| crystal | symmetry | theory | result |
|---|---|---|---|
| Zr2Cr3Mn | C2/m | DFT-r2SCAN | saturation magnetization 0.002 T; spin polarization at EF 0.0 % |
| C2H5KN3O3PS2 | #2 | r2SCAN+rVV10 | average K Bader charge 0.87 e; average C Bader charge 2.00 e; average P Bader charge 2.75 e; average O Bader charge -1.26 e; average N Bader charge -1.53 e; average H Bader charge 0.56 e |
| TaCl2F2 | #71 | r2SCAN+rVV10 | atomization energy per atom with SOC 4.95 eV atom⁻¹ |
| C5H15NO6P2 | #2 | r2SCAN+rVV10 shifted to the HSE06 gap | direct optical absorption onset E_onset at 1 μm⁻¹ 8.31 eV; calculated blueshift of the absorption onset from the bandgap 0.34 eV; direct optical absorption onset E_onset at 10 μm⁻¹ 8.69 eV; direct contribution to the absorption coefficient at 589 nm 0.00 per μm; maximum theoretical PV efficiency for a 0.5-micrometer-thick absorber (direct absorption only) 0.0 % |